DFT results

We ran r2SCAN on Cu2CdGeTeS3 in Cm and found that its net magnetic moment μ is 0.00 Bohr magnetons per atom.

We ran r2SCAN on Ba6Lu2O18Ta3Tl in P-3 and found that its net magnetic moment μ is 0.00 Bohr magnetons per atom.

We ran r2SCAN on C5Hf2WZr2 in C2/m and found that its net magnetic moment μ is 0.00 Bohr magnetons per atom.

We ran r2SCAN on Al14Fe6Ni7 in R-3 and found that its net magnetic moment μ is 0.00 Bohr magnetons per atom.

We ran r2SCAN on H2ISc in P21/c and found that its net magnetic moment μ is 0.00 Bohr magnetons per atom.

When La2Ru in Pnma is calculated with r2SCAN, the net magnetic moment μ is 0.00 Bohr magnetons per atom.

We ran r²SCAN+rVV10 on As3BiO6 in Pnma and found that its net magnetic moment μ is 0.00 Bohr magnetons per atom.

When B2F2O3Sr in P321 is calculated with r2SCAN, the net magnetic moment μ is 0.00 Bohr magnetons per atom.

When Ni9Pt4SiTe25 in P3 is calculated with r2SCAN, the net magnetic moment μ is 0.00 Bohr magnetons per atom.

When InLaO6Te in P-31c is calculated with r2SCAN, the net magnetic moment μ is 0.00 Bohr magnetons per atom.

When GeTeTh2 in R-3m is calculated with PBEsol, the net magnetic moment μ is 0.00 Bohr magnetons per atom.

We ran r²SCAN+D4 on Mo13S25 in Pmma and found that its net magnetic moment μ is 0.00 Bohr magnetons per atom.